compound; space group; system; theory; remark; result; expt.
HfZrAl; Ima2; tungsten-for-zirconium substitution, 12.5% W doping; LDA; -; density of states within about 0.4 eV of the Fermi level 0.891 states/eV per atom; -
CoCu3Al2; R-3m; -; PBEsol; -; "density of states within about 0.4 eV of the Fermi level 0.750 states/eV per atom; spin polarisation near the Fermi level -28.97 %; largest spin moment on one atom 0.793 μB"; -
Ta2W2S7Se; P3m1; -; PBE+D3(BJ); -; density of states within about 0.4 eV of the Fermi level 0.324 states/eV per atom; -
W2NbS4Se2; Cm; chlorine-for-sulfur substitution (site 3 of 4), 25% Cl doping; PBE+D3(BJ); doubtful: the average over energy may be far from the value at the Fermi level itself, and can even change the other way; density of states within about 0.4 eV of the Fermi level 0.025 states/eV per atom; -
L10 NiFe; P4/mmm; -; r2SCAN; -; "density of states within about 0.4 eV of the Fermi level 0.556 states/eV per atom; spin polarisation near the Fermi level -55.11 %; largest spin moment on one atom 2.894 μB"; Fe0.5Ni0.5 (alloy, Fm-3m): ordered moment = 2.54 μB (single crystal, for Fe, 300 K, disordered, neutron scattering)
TaN; P-62m; Nb substituting for Ta (3-fold site), 1 in 18; PBEsol; -; density of states within about 0.4 eV of the Fermi level 0.112 states/eV per atom; -
Ni2BiAsP2; P21; -; AM05; -; density of states within about 0.4 eV of the Fermi level 0.367 states/eV per atom; -
Nb2W4Mo; Fmm2; -; PBE; -; density of states within about 0.4 eV of the Fermi level 0.483 states/eV per atom; -
Si3C2Ge; Pmm2; -; LDA; -; density of states within about 0.4 eV of the Fermi level 0.134 states/eV per atom; -
NbW2MoS8; P-6m2; antimony-for-sulfur substitution (site 4 of 4), 3.12% Sb doping; r2SCAN+D3(BJ); -; density of states within about 0.4 eV of the Fermi level 0.158 states/eV per atom; -
Ge3C; P3m1; indium-for-germanium substitution (next to 4 Ge), 1-in-27 replacement; SCAN; -; density of states within about 0.4 eV of the Fermi level 0.208 states/eV per atom; -
VFeB2; Amm2; aluminum-for-iron substitution, 1-in-7 replacement; PBE; -; "density of states within about 0.4 eV of the Fermi level 0.547 states/eV per atom; spin polarisation near the Fermi level -6.62 %; net spin moment of the cell 10.85 μB; largest spin moment on one atom 1.742 μB"; -